Simulation summary

Within DFT (LDA), Ruddlesden–Popper Sr3Co2O5Cl2 is found to have a N(E) within ~0.4 eV of EF of 0.587 states/eV per atom, a spin polarisation near the Fermi level of -64.57 % and a highest spin magnetic moment among all atomic sites of 1.279 Bohr magnetons. Within SCAN, Ga4NPAs2 (Amm2, No. 38) (ordering with Imm2 symmetry, 50% of pairs unlike) (remark: doubtful) is found to have a N(E) within ~0.4 eV of EF of 0.085 states/eV per atom. TiNbAl2 (Amm2) was studied in optB88-vdW, where its N(E) within ~0.4 eV of EF equals 0.671 states/eV per atom. potassium tetrafluorocuprate(II) (K2CuF4) (Fmmm, No. 69) was studied in DFT (LDA) (remark: not the ground state; doubtful), where its N(E) within ~0.4 eV of EF equals 0.342 states/eV per atom. Within DFT-r2SCAN, titanium(III) orthophosphate (TiPO4) (Cmcm, No. 63) (remark: doubtful) is found to have a N(E) within ~0.4 eV of EF of 0.208 states/eV per atom. Within DFT-PBEsol, In6GaTe6Se (R3m, No. 160) (+2% biaxial strain parallel to (0001)) is found to have a N(E) within ~0.4 eV of EF of 0.413 states/eV per atom and a mean in-plane normal stress in the tension-positive convention of 1.164 GPa. Within rev-vdW-DF2, SbBN2 (P3m1, No. 156) is found to have a N(E) within ~0.4 eV of EF of 0.194 states/eV per atom. Within SCAN, TaVN2 (P-6m2, No. 187) (ordering with P-6m2 symmetry, 100% of pairs unlike) is found to have a N(E) within ~0.4 eV of EF of 0.562 states/eV per atom. HfZrN2 (P4/mmm) (P4/mmm order with 67% unlike pairs) was studied in PW91, where its N(E) within ~0.4 eV of EF equals 0.307 states/eV per atom. CSi2 (P3m1, No. 156) was studied in DFT (LDA), where its N(E) within ~0.4 eV of EF equals 0.234 states/eV per atom. Within r²SCAN+SOC, ZrWGe4 (P2, No. 3) is found to have a N(E) within ~0.4 eV of EF of 0.325 states/eV per atom. TaWMo2S8 (P3m1, No. 156) (with the lattice vectors of TaWMo2Se8) was studied in rev-vdW-DF2 (remark: doubtful), where its N(E) within ~0.4 eV of EF equals 0.190 states/eV per atom. Within DFT-PBE, CaMnN2 (P63/mmc, No. 194) (ISPIN = 1) is found to have a N(E) within ~0.4 eV of EF of 0.991 states/eV per atom. Mg4As2S (P3m1, No. 156) (ordering with P3m1 symmetry, 25% of pairs unlike) was studied in DFT-r2SCAN, where its N(E) within ~0.4 eV of EF equals 0.273 states/eV per atom. Cu2NiSe3 (P-6m2, No. 187) (at 1.5 GPa) was studied in rVV10, where its N(E) within ~0.4 eV of EF equals 0.655 states/eV per atom, its spin polarisation near the Fermi level equals -12.82 % and its highest spin magnetic moment among all atomic sites equals 0.359 Bohr magnetons. Within GFN1-xTB (tight binding), PbSi5C3Ge3 (P3m1, No. 156) is found to have a N(E) within ~0.4 eV of EF of 0.076 states/eV per atom. Ni2Cu3Al (Pm, No. 6) was studied in DFT-PBEsol, where its N(E) within ~0.4 eV of EF equals 0.758 states/eV per atom, its spin polarisation near the Fermi level equals -21.30 % and its highest spin magnetic moment among all atomic sites equals 0.322 Bohr magnetons. TiHf2NbSe8 (Cmm2) was studied in DFT (LDA), where its N(E) within ~0.4 eV of EF equals 0.473 states/eV per atom. Within DFT-PBE, Ta3Co8Al (R3m, No. 160) (at 5 GPa) is found to have a N(E) within ~0.4 eV of EF of 1.300 states/eV per atom, a spin polarisation near the Fermi level of -19.55 % and a highest spin magnetic moment among all atomic sites of 0.447 Bohr magnetons. Ta3WC4 (C2/c, No. 15) was studied in DFT-PBE, where its N(E) within ~0.4 eV of EF equals 0.329 states/eV per atom and its energy measured from that of the C2/m ordering with an unlike-pair fraction of 46% equals 1.394 meV/atom. Te3MoO12 (Pmm2, No. 25) (with the lattice vectors of W3MoO12) was studied in DFT-PBEsol, where its N(E) within ~0.4 eV of EF equals 0.165 states/eV per atom. NbTi2VO8 (Cmm2) was studied in revPBE, where its N(E) within ~0.4 eV of EF equals 0.368 states/eV per atom, its spin polarisation near the Fermi level equals 82.96 % and its highest spin magnetic moment among all atomic sites equals 1.522 Bohr magnetons. Within DFT-PBE, HfZr2VN4 (Pmm2, No. 25) (alternating spin-up and spin-down (100) planes) is found to have a N(E) within ~0.4 eV of EF of 0.368 states/eV per atom, a highest spin magnetic moment among all atomic sites of 1.587 Bohr magnetons and a ΔE with respect to the FM-initialized state of -37.18 meV per V atom. Within DFT-PBEsol, Hf3VO8 (Pmmm, No. 47) (remark: doubtful) is found to have a N(E) within ~0.4 eV of EF of 0.213 states/eV per atom and a spin polarisation near the Fermi level of 99.79 %.